bcc Mo asymmetric Σ75 (3 -4 0)/(2 -11 10) GB, 52.2° misorientation, with interstitial C, MLFF-screened site, rank 102 out of 140 counting from the most stable, areal solute concentration 0.67 atoms/nm² | r2SCAN + Landauer transport (remark: this method missed its lab check on pure metals' clean boundaries) | specific resistance added to the clean boundary's 0.060 fΩ m² | specific resistance 1.00 fΩ m² | mean electron reflection probability (incident from the (3 -4 0) grain) 54.5 % | mean electron reflection probability (incident from the (2 -11 10) grain) 53.8 % | Landauer conductance per area 0.5394 ×10¹⁵ S/m²
N at the asymmetric 52.2° grain boundary (3 -4 0)/(2 -11 10) (Σ75) in fcc Cu, lowest arrangement found, 8.34 solute atoms per nm² | LAK + Landauer transport (remark: the same calculation in r2SCAN missed its lab check on pure metals' clean boundaries; the solute changed the boundary's structure; a lower structure may exist) | specific resistance added to the clean boundary's 0.905 fΩ m² | specific resistance 1.11 fΩ m² | mean electron reflection probability 56.3 % | Landauer conductance per area 0.5091 ×10¹⁵ S/m²
B-decorated (11-24)[1-100] symmetric tilt grain boundary in hcp Ru, interstitially segregated, 3.1 solute atoms per square nanometre | PBEsol + Landauer transport (remark: the same calculation in r2SCAN missed its lab check on pure metals' clean boundaries; may not be converged) | specific resistance added to the clean boundary's -0.054 fΩ m² | specific resistance 0.687 fΩ m² | mean electron reflection probability 54.6 % | Landauer conductance per area 0.7948 ×10¹⁵ S/m²
carbon impurity at the Σ5 (210)[001] symmetric tilt boundary in fcc rhodium, interstitially segregated, 3.1 solute atoms per square nanometre | PBEsol + Landauer transport (remark: the same calculation in r2SCAN missed its lab check on pure metals' clean boundaries) | specific resistance added to the clean boundary's 0.067 fΩ m² | specific resistance 0.384 fΩ m² | mean electron reflection probability 47.4 % | Landauer conductance per area 1.233 ×10¹⁵ S/m²
Cu substituting for Al at the Σ3 (112)[1-10] symmetric tilt grain boundary in CsCl-type NiAl, 4.98 solute atoms per nm² | r2SCAN + Landauer transport (remark: this method missed its lab check on pure metals' clean boundaries; may not be converged) | specific resistance added to the clean boundary's 0.124 fΩ m² | specific resistance 0.415 fΩ m² | mean electron reflection probability 30.3 % | Landauer conductance per area 0.7299 ×10¹⁵ S/m²